DFT results

Within r2SCAN, CoNiPd2 (P-6m2) is found to have a spin polarisation near the Fermi level of -72.48 %, a shear modulus (Hill average) of 65.80 GPa, a Young's modulus (Hill average) of 176.7 GPa, an elastic constant C11 of 288.4 GPa, an elastic constant C12 of 160.9 GPa and an elastic constant C13 of 117.5 GPa.
Within r2SCAN, PbSbSe₂I (C2/m) (at a pressure of 4.5 GPa) is found to have an electron effective mass of 0.25 m_e.